{"formula": "ZrNb2Mo", "sg": "P4/mmm", "case": "(110) surface, 6.8 Å film", "xc": "MACE-MPA-0 (machine-learned potential)", "surface energy γ [J/m²]": 1.99}
{"formula": "Mg-Sc-Zn compound MgSc₂Zn", "sg": "P4mm, #99", "case": "(110) surface, 4.4 Å film", "xc": "HSEsol", "remark": "doubtful: it includes the strain energy of another functional's geometry", "surface energy γ [J/m²]": 1.12}